{"compound": "MoWC", "space_group": "P-3m1", "method": "r2SCAN+SOC", "E_f [eV per atom]": -0.03}
{"compound": "Ga3AlAsSb3", "space_group": "Pmm2", "method": "DFT-PBEsol", "E_f [eV per atom]": -0.16}